Simulation summary

Q: What does MEAM (force field) give for trigonal Co₃Cu₂ in P3m1 (biaxial ε∥ = -1%, (0001) plane)?
A: The average volume per atom is 11.3 Å^3/atom.